gas-phase dissociative ionization e⁻ + ZnEt(NEtMe) → ZnEt + NEtMe⁺ (rearranged) + 2 e⁻ by r2SCAN-D4//ωB97X-D3(BJ) (remark: not checked against measurements) → thermochemical threshold at 0 K 8.11 eV
gas-phase ion-pair formation e⁻ + GeMeEt → GeMe⁺ + C2H5⁻ + e⁻ by B2GP-PLYP-D3(BJ)//ωB97X-D3(BJ) (remark: not checked against measurements) → thermochemical threshold at 0 K 9.84 eV
gas-phase dissociative ionization e⁻ + SiCl3(NHMe) → SiCl3⁺ + NHMe + 2 e⁻ by CCSD(T)//ωB97X-D3(BJ) (remark: not checked against measurements) → thermochemical threshold at 0 K 12.33 eV
gas-phase ion-pair dissociation e⁻ + Mo(CF3)F5 → Mo(CF3)F4⁺ (rearranged) + F⁻ + e⁻ by B2GP-PLYP-D3(BJ)//ωB97X-D3(BJ) (remark: not checked against measurements) → thermochemical threshold at 0 K 9.38 eV